DFT results

(100)-oriented Cd₃S₂Te surface (Imm2, No. 44), 4.3-Å-thick slab by EV93 => EA 3.12 eV
(112̄0)-oriented HfN₂Zn surface (P3m1, No. 156), 9.7-Å-thick slab by r2SCAN => EA 1.97 eV
FNbO₃Rb₂, (100)-cut slab, approximately 10 Å thick, with Na on the outermost Rb sites by optB88-vdW => EA 4.06 eV
(010)-oriented BiO₈SbY₂ surface (Cmmm, No. 65), 3.6-Å-thick slab by r2SCAN => EA 5.19 eV
K4BeP2 (R-3m), (11-20) surface, 11.0 Å film by PBEsol => EA 1.99 eV
(101̄0)-oriented Cd₂Pb₄Se₅Te surface (P3̄m1, No. 164), 3.7-Å-thick slab by TASK => EA 3.31 eV
(110)-oriented N₂ScY surface (I4₁/amd, No. 141), 9.9-Å-thick slab by HSEsol => EA 2.02 eV
AgAlO2 (P63/mmc), (10-10) surface, 10.0 Å film by HSE06 => EA 3.39 eV
(001)-oriented GeSi surface (Fmmm, No. 69), hydrogen-terminated film, 14.6 Å thick by r2SCAN+SOC => EA 3.70 eV
(112̄0)-oriented GeMgSb₂ surface (P3m1, No. 156), 8.9-Å-thick slab by PBEsol => EA 4.62 eV
(010)-oriented Be₂Te₃Zn surface (Cc, No. 9), 12.2-Å-thick slab by r2SCAN+rVV10 => EA 3.26 eV
Ga₂SSe, isolated sheet by PBEsol+D3 => EA 3.69 eV
aluminum monoxycarbide (Al₂CO) (I4̄2d, No. 122), (110) surface plane, 7.8-Å-thick slab by r2SCAN => EA 3.61 eV
wurtzite BP (P63mc), (10-10) surface, 8.3 Å film by PBEsol => EA 4.51 eV
SiSn (P63mc), (11-20) surface, 4.2 Å film, hydrogen-capped by PBEsol => EA 2.78 eV
zirconia (ZrO₂), (001)-cut slab, thickness: approx. 8 Å by LDA => EA 3.70 eV
KZnP, (11-20) film, about 10 Å thick (on the ordered crystal's own axes), with Rb for the outermost K by HISS => EA 1.93 eV
Ca2FeN2 (C2/m), (001) surface, 11.2 Å film by HSE06 (remark: not the ground state; doubtful) => EA 1.21 eV
protactinium tetrachloride (PaCl₄) (I4₁/amd, No. 141), (001) surface plane, 9.4-Å-thick slab by HSE06 => EA 3.98 eV
silver indium selenide (AgInSe₂) (R3m, No. 160), (112̄0) surface plane, 8.6-Å-thick slab by r2SCAN+D3(BJ) => EA 4.66 eV
cadmium orthosilicate (Cd₂SiO₄) (Fddd, No. 70), (001) surface plane, 5.9-Å-thick slab by r2SCAN => EA 5.14 eV
(100)-oriented BiLa₂N surface (P4/nmm, No. 129), 9.5-Å-thick slab by HSE06 (remark: doubtful: this k-mesh is coarse for a metal) => EA 2.24 eV
(112̄0)-oriented rhombohedral sodium azide surface, 10.9-Å-thick slab by HSE06 => EA 0.95 eV
(010)-oriented K₂Li₂S₄Th surface (C2/m, No. 12), 8.2-Å-thick slab by PBEsol => EA 2.80 eV
(010)-oriented Ag₂Cr₂S₆Sb surface (C2/m, No. 12), 5.4-Å-thick slab by PBEsol => EA 5.04 eV
HoPO4 (I41/amd), (110) surface, 9.8 Å film by PBEsol => EA 6.02 eV
(100)-oriented Ga₃N₂P surface (Imm2, No. 44), 6.8-Å-thick slab by HSE06 => EA 3.49 eV
NaMg2InSe4 (I-42m), (100) surface, 12.5 Å film by HISS => EA 4.01 eV
Cl₃LiZn (Cmc2₁, No. 36), isolated sheet, 2 ML by LDA => EA 3.68 eV
(001)-oriented AlF₅V surface (Immm, No. 71), 3.8-Å-thick slab by HSE06 => EA 5.61 eV
(112̄0)-oriented Cd₃SeTe₄Zn₂ surface (R3m, No. 160), 8.8-Å-thick slab by rev-vdW-DF2 => EA 3.91 eV
(100)-oriented HgMg₂Se₅Zn₂ surface (I4̄m2, No. 119), 6.2-Å-thick slab by r2SCAN => EA 3.83 eV